We ran r²SCAN+rVV10 on orthorhombic Ba6Au2Zn (No. 69) and found that its reflectance (450 nm) is 37 %, its reflectance (550 nm) is 48 %, its reflectance (633 nm) is 57 % and its reflectance (650 nm) is 58 %.
We ran r²SCAN on tetragonal LaTiPt2Cu (No. 119) and found that its reflectance (450 nm) is 49 %, its reflectance (550 nm) is 49 %, its reflectance (633 nm) is 48 % and its reflectance (650 nm) is 49 %.
We ran r²SCAN on tetragonal ZrFe4B4 (No. 137) and found that its reflectance (450 nm) is 50 %, its reflectance (550 nm) is 54 %, its reflectance (633 nm) is 54 % and its reflectance (650 nm) is 54 %.
We ran r²SCAN on tetragonal CaYPt4Si4 (No. 99) and found that its reflectance (450 nm) is 34 %, its reflectance (550 nm) is 50 %, its reflectance (633 nm) is 57 % and its reflectance (650 nm) is 59 %.